Calculated properties

compound, system, functional, remark, "adsorption energy of the intact molecule, negative when bound [eV]"
clean W(110) surface, "tetrakis(dimethylamido)hafnium adsorbed on a full inhibitor layer of FC6H4NH2 (bound by FC6H4NH2 → C6H5NF* + ½ H2; 2.7 per nm²), cell footprint 1.48 nm²", r2SCAN+rVV10, not checked against measurements, -1.02
pristine TiN(100), "bis(ethylcyclopentadienyl)ruthenium adsorbed on a full inhibitor layer of p-toluidine (bound by toluidine → C7H8N* + ½ H2; 5.6 per nm²), cell footprint 1.78 nm²", rev-vdW-DF2//r2SCAN+rVV10, not checked against measurements, -0.51
clean Cu(100) surface, "(cyclopentadienyl)tris(dimethylamido)hafnium adsorbed, cell footprint 1.01 nm²", RPBE//r2SCAN+rVV10, not checked against measurements; crowded by its periodic images; the adsorbed molecule has a nearly broken bond, 1.66
amorphous HfO2 with 6.7 OH per nm², "trimethylindium adsorbed on a full inhibitor layer of (dimethylamino)trimethylsilane (bound by SiMe3(NMe2) + H* → SiC3H9* + C2H7N; 2.5 per nm²), 1.19 nm² cell", HSE06-D3(BJ)//r2SCAN+rVV10, not checked against measurements; one patch of a glass that a learned potential made, -0.83
amorphous SiO2 surface with an OH density of 4.1 nm⁻², "MoO2Cl2 adsorbed on a full inhibitor layer of phenol (bound by phenol + OH* → C6H5O* + H2O; 4.1 per nm²), cell footprint 1.45 nm²", r2SCAN+rVV10, not checked against measurements; one patch of a glass that a learned potential made; the slab has a lower form, -0.49
clean Ru(0001) surface, "(cyclopentadienyl)tris(dimethylamido)hafnium adsorbed on a full inhibitor layer of (dimethylamino)dimethyl(octyl)silane (bound by SiMe2(nOct)(NMe2) → SiC12H28N* + ½ H2; 1.9 per nm²), less one molecule per cell,, cell footprint 1.57 nm²", rev-vdW-DF2//r2SCAN+rVV10, "not checked against measurements; a better pose may have been missed; the inhibitors move aside, over an unknown barrier; the reference layer relaxed to a lower form", -1.12